First-principles data

Task: estimate the rev-vdW-DF2 result for 1T-HfSe2 (P-3m1).
Answer: lowest optical phonon at the zone centre (negative if imaginary) 93.14 cm⁻¹, mean lattice thermal conductivity at 300 K 7.654 W/(m K), lattice thermal conductivity across the c axis at 300 K 10.37 W/(m K), lattice thermal conductivity along the c axis at 300 K 2.224 W/(m K) and mean lattice thermal conductivity at 300 K with a single isotope of each element 7.734 W/(m K)